When the (001) PtSbAs surface (P2₁3, #198) (15.6 Å thick) is calculated with DFT-LDA, the workfunction is 5.1 eV.

When the (001) surface of SrCuSn2 (Cmcm) (9.0 Å film) is calculated with HSEsol, the calculated band gap is 0.0 eV.

When B substituting for N (site 1 of 2) in Y5ZrN6 (C2/m) (1 in 18) is calculated with DFT-LDA, the near-Fermi-level density of states (DOS, window half-width ≈ 0.4 eV) is 0.149 states/eV per atom.

When the (101) Sc₂Sb surface (P4/nmm, #129) (11.0 Å thick) is calculated with DFT (PBEsol), the workfunction is 2.8 eV.